Relaxed structures from a DFT study of Cl on C's site at the threading edge (a-type) dislocation in SiC (P63mc)

They can include metastable forms and reference structures, such as a clean host or a free molecule. Learned potentials proposed many of the starting structures, and made any amorphous part.

The defect in the dipole's cell (C239ClSi240, charge -1), relaxed in r2SCAN:
480
Lattice="13.9724 -16.1839 0.0157 16.7774 16.1839 -0.0009 0 0 10.0766" pbc="T T T"
Si 14.844 -13.959 0.015
Si 13.5 -11.263 0.013
Si 10.438 -11.243 0.015
Si 9.005 -8.579 0.013
Si 12.039 -8.592 0.011
Si 7.482 -5.991 0.009
Si 10.5 -5.943 0.01
Si 3.014 -3.286 0.009
Si 8.893 -3.338 0.012
Si 11.831 -3.201 0.009
Si 24.609 -3.048 0.019
Si 21.342 -2.833 0.019
Si 9.909 -0.521 0.006
Si 26.645 -0.419 0.033
Si 29.663 -0.446 0.019
Si 23.587 -0.286 0.026
Si 4.065 2.115 0.014
Si 7.635 2.109 0.022
Si 25.515 2.303 0.016
Si 28.531 2.253 0.016
Si 22.624 2.479 0.029
Si 24.217 5.047 0.024
Si 22.73 7.656 0.008
Si 21.204 10.225 0.005
Si 18.179 10.325 0.003
Si 16.83 13.033 0.005
Si 13.776 13.066 0.005
Si 4.806 -0.784 0.082
Si 7.098 -0.807 0.114
Si 18.714 -0.392 0.149
Si 19.759 2.723 0.102
C 16.797 2.407 1.848
C 14.872 -13.965 1.905
C 10.441 -11.256 1.899
C 13.51 -11.275 1.903
C 16.641 -11.303 1.91
C 8.998 -8.607 1.892
C 12.039 -8.61 1.897
C 15.118 -8.586 1.901
C 18.237 -8.543 1.906
C 21.33 -8.511 1.908
C 7.48 -6.025 1.881
C 10.495 -5.97 1.891
C 13.519 -5.91 1.896
C 16.605 -5.842 1.895
C 19.758 -5.679 1.91
C 22.894 -5.707 1.907
C 5.954 -3.487 1.852
C 8.892 -3.368 1.888
C 3.029 -3.281 1.891
C 11.827 -3.227 1.897
C 14.848 -3.169 1.897
C 24.649 -3.071 1.913
C 17.967 -3.048 1.89
C 21.377 -2.811 1.906
C 7.272 -0.757 1.942
C 4.672 -0.693 1.93
C 1.857 -0.499 1.878
C 9.994 -0.541 1.883
C 12.898 -0.451 1.882
C 15.844 -0.395 1.869
C 26.624 -0.42 1.917
C 29.64 -0.449 1.904
C 23.596 -0.31 1.906
C 18.739 -0.143 1.92
C 4.125 2.096 1.9
C 7.5 2.064 1.905
C 10.748 2.224 1.89
C 28.548 2.249 1.902
C 13.837 2.305 1.874
C 25.53 2.306 1.899
C 22.568 2.431 1.926
C 19.75 2.499 1.912
C 5.822 4.832 1.893
C 8.967 4.904 1.899
C 12.086 4.986 1.887
C 15.14 5.039 1.876
C 24.196 5.008 1.897
C 18.151 5.083 1.864
C 21.187 5.101 1.872
C 22.725 7.625 1.883
C 10.462 7.694 1.891
C 13.56 7.7 1.885
C 16.612 7.702 1.88
C 19.654 7.667 1.881
C 21.202 10.196 1.878
C 18.185 10.311 1.885
C 12.065 10.389 1.89
C 15.149 10.365 1.887
C 16.836 13.019 1.892
C 13.793 13.053 1.895
Si 13.24 -14.864 2.534
Si 11.935 -12.166 2.533
Si 15.033 -12.181 2.528
Si 10.504 -9.502 2.532
Si 13.57 -9.496 2.53
Si 16.678 -9.481 2.527
Si 19.792 -9.485 2.525
Si 8.997 -6.875 2.529
Si 5.948 -6.843 2.526
Si 12.023 -6.845 2.528
Si 15.088 -6.786 2.525
Si 18.217 -6.681 2.525
Si 21.325 -6.633 2.529
Si 4.45 -4.27 2.519
Si 7.448 -4.309 2.519
Si 10.405 -4.22 2.525
Si 13.386 -4.126 2.525
Si 16.481 -4.037 2.521
Si 26.155 -4.005 2.539
Si 22.962 -3.85 2.546
Si 19.719 -3.762 2.536
Si 5.965 -1.788 2.515
Si 8.702 -1.622 2.525
Si 3.196 -1.519 2.538
Si 11.521 -1.44 2.52
Si 14.468 -1.381 2.512
Si 28.061 -1.354 2.546
Si 17.498 -1.272 2.504
Si 24.991 -1.296 2.544
Si 5.733 0.962 2.47
Si 9.264 1.185 2.503
Si 2.392 1.251 2.509
Si 12.399 1.325 2.507
Si 15.418 1.389 2.497
Si 23.971 1.444 2.536
Si 26.958 1.351 2.539
Si 18.318 1.536 2.479
Si 4.22 3.92 2.502
Si 7.417 3.908 2.5
Si 10.576 4.031 2.507
Si 13.66 4.095 2.507
Si 25.662 4.061 2.534
Si 16.675 4.157 2.501
Si 22.655 4.165 2.531
Si 19.686 4.256 2.514
Si 8.922 6.748 2.514
Si 24.234 6.737 2.533
Si 12.025 6.791 2.514
Si 15.093 6.808 2.514
Si 18.128 6.821 2.517
Si 21.186 6.815 2.524
Si 19.669 9.391 2.523
Si 10.474 9.524 2.517
Si 13.589 9.484 2.518
Si 16.645 9.457 2.521
Si 15.274 12.136 2.523
Si 18.277 12.061 2.525
Si 17.093 14.795 2.523
Si 21.865 -0.946 2.621
Si 21.131 1.406 2.645
C 5.95 -1.877 4.331
C 13.282 -14.868 4.434
C 11.954 -12.173 4.429
C 15.049 -12.186 4.428
C 10.51 -9.51 4.423
C 13.577 -9.502 4.425
C 16.682 -9.486 4.429
C 19.792 -9.503 4.434
C 8.999 -6.884 4.412
C 12.022 -6.857 4.419
C 5.946 -6.845 4.406
C 15.083 -6.793 4.425
C 18.214 -6.694 4.433
C 21.325 -6.657 4.436
C 4.445 -4.296 4.391
C 7.45 -4.338 4.395
C 10.402 -4.246 4.408
C 13.366 -4.141 4.418
C 16.462 -4.047 4.424
C 26.184 -4.016 4.439
C 19.718 -3.782 4.441
C 8.734 -1.701 4.402
C 3.239 -1.541 4.41
C 11.49 -1.468 4.413
C 14.436 -1.403 4.408
C 28.102 -1.364 4.437
C 17.434 -1.318 4.371
C 25.029 -1.306 4.432
C 21.959 -1.206 4.43
C 5.672 1.048 4.418
C 9.24 1.181 4.421
C 2.427 1.254 4.42
C 12.353 1.312 4.413
C 26.993 1.345 4.435
C 15.371 1.374 4.404
C 23.975 1.425 4.428
C 18.275 1.584 4.364
C 4.222 3.927 4.412
C 7.407 3.878 4.414
C 10.565 4.016 4.412
C 13.644 4.078 4.407
C 25.672 4.051 4.429
C 16.66 4.155 4.4
C 22.66 4.199 4.407
C 19.646 4.338 4.363
C 8.917 6.727 4.417
C 24.238 6.742 4.418
C 12.024 6.773 4.414
C 15.089 6.801 4.408
C 18.112 6.839 4.402
C 21.182 6.828 4.404
C 19.666 9.388 4.401
C 10.488 9.493 4.422
C 13.6 9.475 4.415
C 16.649 9.458 4.407
C 15.3 12.129 4.414
C 18.295 12.053 4.404
C 17.14 14.78 4.417
C 22.991 -3.933 4.455
C 21.048 1.619 4.572
Si 18.688 -0.141 4.917
Si 13.518 -11.285 5.049
Si 16.643 -11.309 5.042
Si 12.041 -8.622 5.049
Si 15.118 -8.593 5.045
Si 18.238 -8.553 5.044
Si 21.329 -8.522 5.045
Si 7.478 -6.042 5.047
Si 10.491 -5.988 5.047
Si 13.51 -5.919 5.045
Si 16.6 -5.845 5.043
Si 19.76 -5.691 5.039
Si 3.052 -3.295 5.038
Si 11.802 -3.244 5.042
Si 14.823 -3.176 5.037
Si 17.96 -3.049 5.037
Si 4.787 -0.711 5.005
Si 12.859 -0.47 5.042
Si 15.828 -0.4 5.033
Si 23.535 -0.349 5.045
Si 7.489 2.022 5.037
Si 4.118 2.11 5.024
Si 10.729 2.215 5.034
Si 13.812 2.286 5.032
Si 16.77 2.394 5.035
Si 19.651 2.649 4.979
Si 5.82 4.82 5.03
Si 8.96 4.881 5.025
Si 12.079 4.97 5.029
Si 15.13 5.028 5.031
Si 18.126 5.111 5.035
Si 21.183 5.108 5.041
Si 22.724 7.621 5.047
Si 10.467 7.676 5.032
Si 13.56 7.693 5.035
Si 16.606 7.709 5.036
Si 19.651 7.667 5.039
Si 21.2 10.184 5.043
Si 18.192 10.309 5.038
Si 12.076 10.386 5.039
Si 15.158 10.366 5.039
Si 16.864 13.013 5.04
Si 13.821 13.054 5.041
Si 14.893 -13.973 5.052
Si 10.446 -11.272 5.055
Si 9.001 -8.617 5.051
Si 22.914 -5.74 5.05
Si 5.95 -3.532 5.05
Si 8.884 -3.425 5.051
Si 24.669 -3.068 5.054
Si 21.457 -2.862 5.055
Si 7.252 -1.019 5.097
Si 9.935 -0.56 5.063
Si 1.928 -0.51 5.062
Si 29.684 -0.459 5.062
Si 26.637 -0.428 5.059
Si 28.566 2.235 5.057
Si 25.524 2.278 5.068
Si 22.599 2.463 5.062
Si 24.201 5 5.054
Si 20.483 0.844 6.454
C 19.001 -0.279 6.741
C 19.762 2.565 6.829
C 14.889 -13.965 6.946
C 10.453 -11.251 6.94
C 13.517 -11.269 6.939
C 16.638 -11.299 6.938
C 9.011 -8.585 6.93
C 12.044 -8.599 6.936
C 15.119 -8.58 6.938
C 18.237 -8.556 6.943
C 21.332 -8.525 6.945
C 7.484 -6.009 6.921
C 10.492 -5.951 6.928
C 13.515 -5.897 6.934
C 16.609 -5.834 6.94
C 19.753 -5.708 6.943
C 5.952 -3.508 6.911
C 8.863 -3.355 6.917
C 3.046 -3.293 6.907
C 11.8 -3.218 6.926
C 14.84 -3.159 6.927
C 17.986 -3.039 6.934
C 5.132 -0.79 6.878
C 6.765 -0.813 6.891
C 2.059 -0.514 6.942
C 9.785 -0.546 6.94
C 12.845 -0.461 6.925
C 29.722 -0.455 6.947
C 15.903 -0.401 6.91
C 26.665 -0.422 6.944
C 23.644 -0.342 6.916
C 4.12 2.117 6.927
C 7.576 2.097 6.934
C 10.777 2.237 6.929
C 28.57 2.247 6.945
C 13.857 2.3 6.921
C 16.856 2.367 6.918
C 22.659 2.563 6.909
C 5.831 4.812 6.932
C 8.986 4.914 6.921
C 12.099 4.992 6.922
C 15.157 5.031 6.918
C 24.222 5.046 6.933
C 18.164 5.091 6.916
C 21.187 5.153 6.915
C 10.467 7.695 6.929
C 13.567 7.704 6.925
C 16.617 7.713 6.919
C 19.65 7.692 6.915
C 22.728 7.654 6.922
C 21.199 10.207 6.916
C 18.189 10.323 6.918
C 12.065 10.398 6.932
C 15.157 10.375 6.926
C 16.864 13.023 6.923
C 13.807 13.059 6.929
C 22.886 -5.716 6.955
C 24.633 -3.062 6.952
C 21.328 -2.845 6.968
C 25.543 2.298 6.955
Si 4.579 -2.501 7.549
Si 19.515 -2.014 7.511
Si 17.329 0.606 7.516
Si 18.281 3.339 7.539
Si 21.194 3.437 7.543
Si 16.536 -13.104 7.572
Si 13.377 -13.049 7.574
Si 11.999 -10.372 7.571
Si 15.09 -10.384 7.567
Si 18.233 -10.413 7.567
Si 8.975 -10.322 7.575
Si 7.492 -7.727 7.568
Si 10.524 -7.708 7.57
Si 13.567 -7.689 7.566
Si 16.662 -7.656 7.564
Si 19.778 -7.579 7.564
Si 22.877 -7.561 7.571
Si 5.957 -5.194 7.567
Si 8.959 -5.102 7.57
Si 11.961 -5.004 7.564
Si 15.015 -4.958 7.56
Si 18.13 -4.86 7.555
Si 24.503 -4.852 7.571
Si 21.319 -4.729 7.571
Si 7.337 -2.55 7.572
Si 10.233 -2.329 7.565
Si 13.237 -2.251 7.558
Si 16.309 -2.186 7.55
Si 26.289 -2.188 7.577
Si 23.122 -2.054 7.582
Si 3.768 0.341 7.569
Si 8.072 0.341 7.586
Si 0.589 0.445 7.565
Si 11.208 0.46 7.565
Si 14.269 0.522 7.553
Si 25.228 0.524 7.601
Si 28.257 0.475 7.58
Si 22.465 0.856 7.606
Si 5.84 2.939 7.569
Si 9.112 3.104 7.554
Si 12.26 3.201 7.553
Si 27.094 3.166 7.58
Si 15.307 3.257 7.553
Si 24.151 3.315 7.602
Si 7.385 5.797 7.552
Si 10.512 5.877 7.551
Si 13.608 5.92 7.552
Si 22.725 5.935 7.567
Si 16.643 5.958 7.552
Si 19.664 5.973 7.558
Si 21.193 8.493 7.562
Si 12.023 8.604 7.555
Si 15.101 8.606 7.556
Si 18.147 8.578 7.557
Si 19.732 11.146 7.559
Si 13.647 11.284 7.558
Si 16.713 11.254 7.558
Si 18.435 13.895 7.559
Si 15.403 13.956 7.56
C 7.493 -7.712 9.449
C 5.961 -5.163 9.438
C 4.523 -2.487 9.431
C 7.393 -2.508 9.438
C 3.587 0.372 9.437
C 8.258 0.382 9.442
C 0.512 0.461 9.447
C 11.292 0.484 9.445
C 14.29 0.543 9.438
C 17.259 0.591 9.414
Cl 20.096 0.814 9.361
C 22.564 0.9 9.352
C 12.287 3.22 9.449
C 15.323 3.276 9.432
C 18.253 3.386 9.429
C 21.2 3.458 9.429
C 13.615 5.931 9.446
C 22.729 5.948 9.444
C 16.639 5.975 9.436
C 19.666 5.982 9.438
C 21.197 8.504 9.444
C 15.098 8.613 9.449
C 18.144 8.582 9.445
C 19.72 11.151 9.448
C 16.514 -13.093 9.475
C 13.353 -13.035 9.468
C 11.992 -10.359 9.464
C 15.083 -10.376 9.469
C 18.234 -10.413 9.473
C 8.974 -10.305 9.458
C 10.527 -7.695 9.458
C 13.569 -7.678 9.463
C 16.663 -7.655 9.466
C 19.776 -7.571 9.473
C 22.875 -7.556 9.475
C 8.974 -5.085 9.453
C 11.975 -4.987 9.46
C 15.026 -4.95 9.46
C 18.131 -4.872 9.458
C 24.494 -4.854 9.472
C 21.312 -4.725 9.48
C 10.279 -2.303 9.454
C 13.277 -2.233 9.456
C 16.331 -2.18 9.455
C 26.259 -2.194 9.477
C 23.087 -2.072 9.482
C 19.483 -2.022 9.461
C 25.255 0.53 9.484
C 28.23 0.49 9.468
C 5.846 2.9 9.467
C 9.139 3.122 9.462
C 27.079 3.186 9.464
C 24.141 3.344 9.477
C 7.386 5.799 9.459
C 10.52 5.888 9.456
C 12.021 8.608 9.453
C 13.634 11.285 9.454
C 16.7 11.261 9.452
C 18.389 13.908 9.45
C 15.364 13.962 9.455
Si 16.624 -11.293 10.089
Si 15.115 -8.575 10.084
Si 18.238 -8.549 10.084
Si 21.332 -8.511 10.087
Si 13.524 -5.888 10.082
Si 16.613 -5.833 10.077
Si 19.757 -5.703 10.088
Si 22.884 -5.698 10.088
Si 5.951 -3.446 10.067
Si 14.863 -3.151 10.082
Si 17.992 -3.069 10.068
Si 1.935 -0.501 10.074
Si 12.889 -0.442 10.076
Si 15.862 -0.388 10.062
Si 10.819 2.252 10.075
Si 13.887 2.317 10.065
Si 16.868 2.371 10.056
Si 5.831 4.816 10.07
Si 8.999 4.931 10.075
Si 12.111 5.007 10.071
Si 15.165 5.045 10.068
Si 18.159 5.124 10.069
Si 21.201 5.155 10.08
Si 10.469 7.709 10.072
Si 13.567 7.715 10.072
Si 16.616 7.722 10.075
Si 19.657 7.697 10.081
Si 12.054 10.409 10.074
Si 15.144 10.383 10.077

The defect in the dipole's cell (C239ClSi240, net moment 1 μB), relaxed in r2SCAN:
480
Lattice="13.9724 -16.1839 0.0157 16.7774 16.1839 -0.0009 0 0 10.0766" pbc="T T T"
Si 13.498 -11.262 0.012
Si 10.439 -11.237 0.013
Si 9.005 -8.573 0.012
Si 12.039 -8.59 0.01
Si 7.482 -5.986 0.008
Si 10.5 -5.94 0.009
Si 19.754 -5.713 0.013
Si 3.011 -3.283 0.008
Si 8.893 -3.335 0.011
Si 11.833 -3.2 0.009
Si 24.605 -3.06 0.019
Si 21.329 -2.855 0.023
Si 9.916 -0.52 0.006
Si 26.613 -0.415 0.027
Si 29.647 -0.444 0.017
Si 4.063 2.113 0.013
Si 7.638 2.108 0.022
Si 25.517 2.316 0.017
Si 28.527 2.256 0.014
Si 24.216 5.06 0.023
Si 21.2 5.168 0.007
Si 19.656 7.704 0.004
Si 22.73 7.665 0.007
Si 21.202 10.23 0.004
Si 18.177 10.328 0.002
Si 16.825 13.035 0.004
Si 13.77 13.068 0.003
Si 4.803 -0.782 0.081
Si 7.098 -0.804 0.113
Si 23.579 -0.339 0.055
Si 22.63 2.537 0.057
Si 19.765 2.731 0.118
Si 18.742 -0.41 0.159
C 14.868 -13.965 1.903
C 10.44 -11.254 1.897
C 13.508 -11.275 1.902
C 16.639 -11.305 1.909
C 8.998 -8.605 1.89
C 12.039 -8.609 1.896
C 15.118 -8.588 1.901
C 18.236 -8.546 1.906
C 21.33 -8.514 1.909
C 7.48 -6.022 1.879
C 10.496 -5.968 1.89
C 13.52 -5.909 1.896
C 16.605 -5.844 1.896
C 19.757 -5.684 1.912
C 22.892 -5.711 1.908
C 5.953 -3.485 1.851
C 8.892 -3.366 1.887
C 3.025 -3.279 1.889
C 11.83 -3.226 1.897
C 14.851 -3.17 1.898
C 17.968 -3.052 1.893
C 24.643 -3.075 1.912
C 21.373 -2.816 1.909
C 7.271 -0.755 1.941
C 4.67 -0.691 1.929
C 1.851 -0.498 1.877
C 9.998 -0.54 1.883
C 12.906 -0.452 1.883
C 15.856 -0.397 1.87
C 26.609 -0.418 1.909
C 29.631 -0.448 1.901
C 23.584 -0.315 1.913
C 18.748 -0.149 1.927
C 4.123 2.096 1.899
C 7.503 2.064 1.905
C 10.754 2.223 1.89
C 28.543 2.25 1.899
C 13.843 2.303 1.875
C 25.526 2.308 1.895
C 16.803 2.405 1.851
C 22.565 2.431 1.931
C 19.753 2.5 1.924
C 5.822 4.83 1.893
C 8.969 4.902 1.899
C 12.089 4.984 1.888
C 15.143 5.038 1.877
C 24.194 5.009 1.895
C 18.153 5.084 1.867
C 21.186 5.104 1.874
C 22.724 7.628 1.882
C 10.463 7.691 1.892
C 13.56 7.699 1.885
C 16.612 7.703 1.881
C 19.654 7.669 1.881
C 21.201 10.198 1.877
C 18.182 10.313 1.884
C 12.063 10.387 1.889
C 15.146 10.366 1.886
C 16.831 13.02 1.89
C 13.786 13.055 1.892
Si 13.238 -14.863 2.532
Si 11.935 -12.164 2.531
Si 15.032 -12.182 2.527
Si 10.504 -9.498 2.53
Si 13.57 -9.495 2.529
Si 16.677 -9.484 2.527
Si 19.791 -9.489 2.526
Si 8.997 -6.87 2.528
Si 5.947 -6.837 2.525
Si 12.023 -6.843 2.528
Si 15.087 -6.788 2.526
Si 18.215 -6.687 2.527
Si 21.323 -6.64 2.53
Si 4.449 -4.266 2.518
Si 7.447 -4.305 2.518
Si 10.405 -4.217 2.525
Si 13.387 -4.126 2.525
Si 16.48 -4.042 2.522
Si 26.153 -4.01 2.538
Si 22.959 -3.861 2.547
Si 19.715 -3.774 2.54
Si 5.963 -1.786 2.513
Si 8.703 -1.618 2.524
Si 3.193 -1.517 2.536
Si 11.525 -1.439 2.52
Si 14.473 -1.382 2.511
Si 28.054 -1.354 2.539
Si 17.501 -1.278 2.506
Si 24.989 -1.305 2.546
Si 5.734 0.961 2.47
Si 9.267 1.186 2.504
Si 2.391 1.251 2.507
Si 12.403 1.324 2.508
Si 15.421 1.386 2.499
Si 23.974 1.445 2.536
Si 26.958 1.353 2.536
Si 18.319 1.532 2.482
Si 4.219 3.918 2.502
Si 7.417 3.906 2.501
Si 10.579 4.029 2.508
Si 13.662 4.094 2.509
Si 25.663 4.067 2.532
Si 16.676 4.158 2.503
Si 22.655 4.176 2.536
Si 19.685 4.262 2.519
Si 8.922 6.743 2.515
Si 24.234 6.745 2.531
Si 12.026 6.789 2.515
Si 15.093 6.808 2.515
Si 18.127 6.825 2.518
Si 21.185 6.822 2.525
Si 19.668 9.396 2.523
Si 10.474 9.519 2.518
Si 13.588 9.483 2.518
Si 16.643 9.459 2.52
Si 15.271 12.137 2.522
Si 18.274 12.064 2.523
Si 17.088 14.797 2.52
Si 21.85 -0.959 2.634
Si 21.128 1.401 2.661
C 5.949 -1.874 4.33
C 13.278 -14.868 4.431
C 11.952 -12.172 4.427
C 15.047 -12.186 4.427
C 10.51 -9.508 4.421
C 13.576 -9.502 4.425
C 16.681 -9.487 4.43
C 19.792 -9.506 4.435
C 8.999 -6.881 4.41
C 12.022 -6.855 4.419
C 5.945 -6.842 4.405
C 15.083 -6.794 4.426
C 18.214 -6.698 4.434
C 21.324 -6.662 4.437
C 4.443 -4.293 4.39
C 7.45 -4.335 4.394
C 10.403 -4.243 4.407
C 13.368 -4.14 4.419
C 16.465 -4.05 4.426
C 26.179 -4.017 4.437
C 19.719 -3.787 4.443
C 8.733 -1.697 4.402
C 3.236 -1.539 4.409
C 11.493 -1.467 4.413
C 14.442 -1.404 4.408
C 28.095 -1.364 4.431
C 17.44 -1.324 4.374
C 25.024 -1.308 4.43
C 21.946 -1.207 4.441
C 5.673 1.047 4.417
C 9.244 1.181 4.422
C 2.424 1.254 4.419
C 12.358 1.311 4.414
C 26.99 1.345 4.431
C 15.377 1.373 4.406
C 23.972 1.425 4.425
C 18.283 1.579 4.37
C 4.221 3.925 4.412
C 7.408 3.877 4.415
C 10.567 4.015 4.412
C 13.647 4.077 4.408
C 25.671 4.054 4.426
C 16.663 4.153 4.402
C 22.66 4.203 4.408
C 19.647 4.34 4.368
C 8.918 6.724 4.418
C 24.238 6.746 4.416
C 12.025 6.772 4.415
C 15.09 6.8 4.409
C 18.112 6.84 4.403
C 21.182 6.831 4.404
C 19.664 9.39 4.4
C 10.486 9.49 4.423
C 13.598 9.474 4.415
C 16.647 9.459 4.407
C 15.296 12.13 4.413
C 18.292 12.055 4.402
C 17.135 14.781 4.414
C 22.988 -3.937 4.455
C 21.051 1.618 4.589
Si 18.678 -0.147 4.923
Si 13.519 -11.284 5.048
Si 16.644 -11.311 5.042
Si 9.002 -8.612 5.049
Si 12.042 -8.619 5.048
Si 15.119 -8.594 5.045
Si 18.237 -8.558 5.045
Si 21.329 -8.529 5.046
Si 7.479 -6.038 5.046
Si 10.492 -5.985 5.046
Si 13.511 -5.919 5.045
Si 16.6 -5.85 5.044
Si 19.759 -5.7 5.041
Si 5.949 -3.529 5.049
Si 8.884 -3.422 5.05
Si 3.05 -3.293 5.037
Si 11.804 -3.243 5.042
Si 14.825 -3.179 5.038
Si 17.962 -3.059 5.039
Si 4.785 -0.71 5.004
Si 12.861 -0.47 5.042
Si 15.827 -0.399 5.036
Si 23.532 -0.354 5.034
Si 7.491 2.022 5.037
Si 4.119 2.109 5.023
Si 10.731 2.214 5.035
Si 13.814 2.286 5.033
Si 16.772 2.394 5.038
Si 19.651 2.655 4.983
Si 5.82 4.816 5.031
Si 8.961 4.878 5.026
Si 12.08 4.969 5.03
Si 15.13 5.028 5.032
Si 18.125 5.115 5.038
Si 21.183 5.116 5.042
Si 22.724 7.628 5.046
Si 10.467 7.672 5.033
Si 13.56 7.692 5.035
Si 16.605 7.711 5.037
Si 19.649 7.672 5.039
Si 21.199 10.188 5.042
Si 18.19 10.311 5.037
Si 12.074 10.382 5.038
Si 15.156 10.366 5.038
Si 16.862 13.014 5.039
Si 13.817 13.053 5.038
Si 14.893 -13.972 5.05
Si 10.449 -11.268 5.052
Si 22.912 -5.748 5.051
Si 24.664 -3.074 5.051
Si 21.453 -2.873 5.055
Si 7.25 -1.014 5.096
Si 9.937 -0.559 5.063
Si 1.925 -0.509 5.06
Si 29.681 -0.458 5.059
Si 26.635 -0.429 5.052
Si 28.567 2.237 5.053
Si 25.527 2.282 5.06
Si 22.602 2.47 5.057
Si 24.204 5.008 5.051
Si 20.463 0.857 6.456
C 19.018 -0.285 6.744
C 19.765 2.567 6.839
C 14.886 -13.966 6.944
C 13.516 -11.269 6.938
C 16.637 -11.301 6.938
C 10.453 -11.248 6.938
C 9.011 -8.581 6.928
C 12.043 -8.597 6.934
C 15.119 -8.581 6.938
C 18.237 -8.56 6.944
C 21.332 -8.529 6.946
C 7.484 -6.006 6.92
C 10.492 -5.948 6.927
C 13.516 -5.896 6.934
C 16.61 -5.836 6.94
C 19.754 -5.713 6.945
C 5.951 -3.506 6.91
C 8.863 -3.352 6.916
C 3.044 -3.291 6.906
C 11.803 -3.217 6.926
C 14.845 -3.159 6.928
C 17.991 -3.043 6.935
C 5.13 -0.789 6.877
C 6.764 -0.81 6.89
C 2.054 -0.513 6.941
C 9.79 -0.546 6.94
C 12.853 -0.461 6.926
C 29.715 -0.455 6.944
C 15.914 -0.402 6.913
C 26.661 -0.424 6.938
C 23.645 -0.342 6.911
C 4.119 2.117 6.927
C 7.578 2.096 6.935
C 10.781 2.236 6.93
C 28.568 2.248 6.941
C 13.863 2.299 6.922
C 25.544 2.302 6.948
C 16.862 2.366 6.922
C 22.667 2.569 6.911
C 5.832 4.809 6.932
C 8.988 4.912 6.922
C 12.101 4.99 6.923
C 15.16 5.03 6.919
C 18.166 5.091 6.919
C 24.222 5.053 6.931
C 21.189 5.156 6.916
C 10.467 7.692 6.929
C 13.567 7.703 6.925
C 16.617 7.713 6.92
C 19.65 7.695 6.915
C 22.728 7.659 6.921
C 21.198 10.211 6.915
C 18.187 10.325 6.917
C 12.063 10.397 6.932
C 15.154 10.376 6.925
C 16.86 13.024 6.922
C 13.802 13.059 6.927
C 22.885 -5.721 6.955
C 24.626 -3.064 6.951
C 21.329 -2.851 6.97
Si 4.577 -2.499 7.548
Si 19.52 -2.027 7.512
Si 17.335 0.607 7.518
Si 22.452 0.855 7.54
Si 18.28 3.343 7.544
Si 21.196 3.446 7.543
Si 16.535 -13.105 7.571
Si 13.377 -13.047 7.572
Si 12.001 -10.369 7.57
Si 15.091 -10.385 7.567
Si 18.233 -10.417 7.567
Si 8.978 -10.314 7.572
Si 7.493 -7.72 7.567
Si 10.525 -7.704 7.568
Si 13.568 -7.688 7.566
Si 16.662 -7.66 7.565
Si 19.777 -7.586 7.565
Si 22.876 -7.568 7.571
Si 5.956 -5.19 7.566
Si 8.959 -5.098 7.569
Si 11.962 -5.003 7.564
Si 15.016 -4.959 7.561
Si 18.131 -4.867 7.556
Si 24.5 -4.859 7.569
Si 21.318 -4.741 7.572
Si 7.336 -2.547 7.571
Si 10.234 -2.328 7.565
Si 13.24 -2.252 7.559
Si 16.314 -2.19 7.551
Si 26.285 -2.192 7.572
Si 23.115 -2.066 7.576
Si 3.766 0.341 7.569
Si 8.075 0.341 7.586
Si 0.586 0.445 7.563
Si 11.213 0.459 7.565
Si 14.276 0.522 7.554
Si 25.233 0.529 7.577
Si 28.254 0.477 7.575
Si 5.84 2.937 7.569
Si 9.114 3.103 7.556
Si 12.263 3.2 7.554
Si 27.099 3.171 7.574
Si 15.309 3.258 7.555
Si 24.16 3.329 7.591
Si 7.385 5.792 7.553
Si 10.513 5.873 7.552
Si 13.608 5.919 7.553
Si 22.726 5.944 7.566
Si 16.643 5.96 7.553
Si 19.664 5.979 7.558
Si 21.192 8.498 7.562
Si 12.022 8.601 7.555
Si 15.1 8.607 7.556
Si 18.145 8.582 7.557
Si 19.731 11.149 7.558
Si 13.644 11.283 7.557
Si 16.711 11.255 7.557
Si 18.432 13.897 7.558
Si 15.399 13.956 7.557
C 22.593 0.918 9.341
C 7.492 -7.709 9.447
C 5.96 -5.161 9.437
C 4.521 -2.486 9.43
C 7.392 -2.506 9.438
C 3.58 0.371 9.436
C 8.264 0.381 9.442
C 0.497 0.461 9.446
C 11.305 0.483 9.446
C 14.315 0.541 9.44
C 17.312 0.592 9.416
Cl 20.222 0.78 9.441
C 15.334 3.274 9.434
C 18.266 3.38 9.433
C 21.203 3.461 9.434
C 13.618 5.93 9.447
C 16.643 5.974 9.437
C 19.667 5.984 9.439
C 22.728 5.952 9.443
C 21.196 8.507 9.443
C 15.097 8.614 9.448
C 18.143 8.584 9.445
C 19.717 11.153 9.447
C 18.384 13.909 9.449
C 16.51 -13.094 9.475
C 13.346 -13.035 9.466
C 11.991 -10.358 9.462
C 15.081 -10.377 9.468
C 18.233 -10.416 9.474
C 8.972 -10.304 9.455
C 10.527 -7.694 9.457
C 13.569 -7.678 9.463
C 16.663 -7.658 9.466
C 19.776 -7.576 9.474
C 22.875 -7.56 9.475
C 8.974 -5.082 9.452
C 11.976 -4.986 9.459
C 15.029 -4.95 9.46
C 18.132 -4.876 9.46
C 24.489 -4.857 9.471
C 21.31 -4.733 9.482
C 10.282 -2.302 9.454
C 13.283 -2.234 9.457
C 16.339 -2.181 9.456
C 26.244 -2.189 9.474
C 23.071 -2.076 9.481
C 19.491 -2.032 9.464
C 25.198 0.547 9.467
C 28.2 0.491 9.465
C 5.846 2.897 9.467
C 9.144 3.12 9.463
C 12.295 3.218 9.45
C 27.073 3.189 9.46
C 24.14 3.346 9.47
C 7.387 5.795 9.46
C 10.522 5.886 9.456
C 12.021 8.607 9.453
C 13.629 11.288 9.453
C 16.696 11.263 9.451
C 15.355 13.964 9.453
Si 14.84 -13.959 10.09
Si 16.622 -11.295 10.089
Si 15.114 -8.577 10.084
Si 18.237 -8.554 10.085
Si 21.332 -8.518 10.088
Si 13.524 -5.887 10.083
Si 16.612 -5.838 10.079
Si 22.882 -5.708 10.089
Si 5.95 -3.443 10.066
Si 14.866 -3.152 10.083
Si 17.991 -3.078 10.071
Si 1.926 -0.5 10.072
Si 12.903 -0.443 10.077
Si 15.889 -0.389 10.063
Si 10.825 2.251 10.076
Si 13.895 2.316 10.067
Si 16.877 2.371 10.06
Si 5.831 4.811 10.071
Si 9.001 4.928 10.076
Si 12.114 5.005 10.072
Si 15.168 5.044 10.07
Si 18.162 5.127 10.073
Si 10.47 7.705 10.073
Si 13.567 7.714 10.073
Si 16.616 7.724 10.075
Si 12.054 10.406 10.074
Si 15.142 10.385 10.076
